DFT results

K2YO6I (Fm-3m), +2% biaxial strain in the (001) plane / GGA-PBEsol (remark: without LO-TO splitting) / maximum zone-center phonon frequency (no LO-TO splitting): 753 cm^-1